{"compound": "amorphous form of AlOF", "system": "reaction Al* + 3 F* + 2 SiI4(g) → Al vacancy + AlFI2(g) + 2 SiFI3(g) at a top Al atom (originally bonded to 4 F and 2 O), 1.39 nm² cell of a rebuilt version of the surface", "method": "r²SCAN+rVV10", "remark": "this method missed its lab check on which materials etch; one site of one small amorphous model", "overall reaction energy per removed atom [eV]": 5.08}
{"compound": "α-AlF3(01-12) at its fivefold site", "system": "reaction Al* + 3 F* + 3 C2H6(g) → Al vacancy + Al(C2H5)3(g) + 3 HF(g) at a top Al atom (originally bonded to 5 F), 1.92 nm² cell", "method": "RPBE//r²SCAN+rVV10", "remark": "r2SCAN+rVV10 missed its lab check on which materials etch", "overall reaction energy per removed atom [eV]": 9.23}